1. Nb3AsP2 (C2): PET-OMat-S (machine-learned potential) E_f -0.87 eV/atom
2. LiTl2CrF6 (Fm-3m): PBE+U E_f -2.70 eV/atom
3. Cd5ZnS2Se4 (P3m1): PBE+D3 E_f -0.65 eV/atom
4. beta-NbRu: GGA-PBE E_f -0.17 eV/atom
5. MoB2 (P63/mmc): r²SCAN E_f -0.44 eV/atom [experiment: MoB2 (hexagonal, P6/mmm): formation enthalpy = -96.2 kJ/mol (298 K)]
6. Ti4Ru2CN (P-3m1): SevenNet-0 (machine-learned potential) E_f -0.93 eV/atom
7. Ta4WHf2C7 (Cm): WC (remark: doubtful: it includes the strain energy of another functional's geometry) E_f -0.74 eV/atom
8. MnNi3N (P4/mmm): SevenNet-l3i5 (machine-learned potential) E_f -0.05 eV/atom
9. HfZr3S2Se6 (Pm): r2SCAN+rVV10 (remark: doubtful: it includes the strain energy of another functional's geometry) E_f -1.64 eV/atom
10. RbSn3VO9 (P-6c2): PBE+U E_f -1.95 eV/atom
11. AlBSb2 (R3m): PET-OMAD-S (machine-learned potential) E_f 0.31 eV/atom
12. Li2MgPb (P6_3/mmc): GGA-PBEsol E_f -0.23 eV/atom
13. Ag2CuSn (Pmn2_1): SevenNet-0 (machine-learned potential) E_f 0.02 eV/atom
14. PbZnS2 (P3m1): GGA-PBEsol E_f -0.49 eV/atom
15. Mg2MnGa3 (Cmcm): GGA-PBE E_f -0.17 eV/atom
16. Sn5Pb3O8 (P4mm): r²SCAN (remark: doubtful: it includes the strain energy of another functional's geometry) E_f -1.30 eV/atom